First-principles data

1. wurtzite AlN(0001) sandwiched between short-circuited Ru(0001) electrodes, 8 cation planes thick, hcp Ru strained to fit the film, abrupt single-domain model, with 1 N added for each outermost cation at its top interface, polarized toward the top interface: RPBE on r2SCAN+rVV10 geometries (remark: not checked against measurements; includes any change in the interface's reconstruction) energy relative to the stoichiometric interface (N2 reference at 0 K, uncorrected) -0.24 eV per N added